DFT results

According to HSE06, P_O in m-HfO2 (charge +2, spin 1/2, on the O site with 3 Hf at a mean 2.08 Å, about C1 symmetry, nucleus: O with 3 Hf at 2.07 to 2.17 Å and 1 P at 2.36 Å, 2.36 Å from the atom with the most spin) (remark: this charge is never the stable one) has a ¹⁷O principal hyperfine coupling constant (smallest in magnitude) of -11.3 MHz, a ¹⁷O A-tensor eigenvalue of intermediate magnitude of -11.9 MHz, a ¹⁷O principal hyperfine coupling constant (largest in magnitude) of -38.2 MHz and a core contribution to the ¹⁷O Fermi contact term of 6.89 MHz.

According to HSE06-D3(BJ)//r2SCAN+rVV10, the reaction N (adatom) + As (top layer) → N (top layer) + As (adatom) (an adatom's exchange into the top layer) on bare AlAs(110) (1.36 nm² cell) (remark: not checked against measurements) has a ΔrE of -1.07 eV and a reaction energy to the product at the most stable site found of -1.34 eV.

At the r2SCAN+rVV10 level, the 4-cation-layer unsupported (101) slab of anatase TiO2 (space group I41/amd) (at +2% biaxial strain, bare) (remark: not checked against measurements) shows a mean bond distance from surface O to its 2 nearest-neighbor cations of 1.84 Å, a mean net Bader charge of surface O coordinated to 2 metal atoms of -1.03 e, a mean bond distance from surface O to its 3 nearest-neighbor cations of 1.99 Å and a mean net Bader charge of surface O coordinated to 3 metal atoms of -1.22 e.

At the rev-vdW-DF2 level, F loss from adsorbed MoNF4 to give MoNF3* and F* on β-Mo2N(001) with Mo/N termination (remark: this method missed its lab check; the barrier may be too low, as DFT didn't follow the whole path) shows an Ea from the adsorbed reactant of 0.29 eV.

According to PBEsol, substitutional Sb on the Cu site at the 1/2⟨110⟩ edge dislocation in Cu (space group Fm-3m, #225) (Burgers vector 1/2⟨110⟩, line along ⟨112⟩, glide plane (111), one defect per 8.7 Å of line) has a distance between Sb and its closest neighboring atom at the core of 2.56 Å, a q_Löwdin(Sb) at the dislocation core of -0.72 e, a core-centre distance of the minimum-energy site of 4.2 Å and a Voronoi excess volume of its most favourable core site before segregation of 5.8 %.

According to HSE06 on r2SCAN+rVV10 geometries, wurtzite Al0.75Sc0.25N with 16.7% La on the cation sublattice ((0001) film at 0% biaxial strain, one quasi-random Al28Sc12La8N48 cell, uniform polarization reversal through the layered hexagonal structure) has a calculated band gap (at the transition state) of 2.56 eV.

According to r²SCAN, an O atom (bonded to 1 In and 2 Ga; 3.53 Å from the defect) at an O vacancy holding one H (charge -1; as H on metal; the missing O was bonded to 2 Ga and 1 Zn; nearest metals Zn at 1.5 Å, Ga at 1.7 Å, Ga at 2.1 Å, In at 3.3 Å and In at 3.8 Å) in a-InGaZnO4 (low density, 5.24 g/cc) (remark: such values missed their lab check; a learned potential made the glass; metals trap two of the electrons, and in HSE06 such forms are almost never as stable as charge +1) has a ¹⁷O quadrupole coupling constant (C_Q) of 5.93 MHz and an electric field gradient asymmetry parameter of 0.24.

At the RPBE on r2SCAN geometries level, Ti_i diffusion in MoSi2 (space group I4/mmm, #139) (remark: not checked against measurements) shows a barrier to migration parallel to the (001) plane of 1.14 eV and a migration barrier in all three dimensions of 2.91 eV.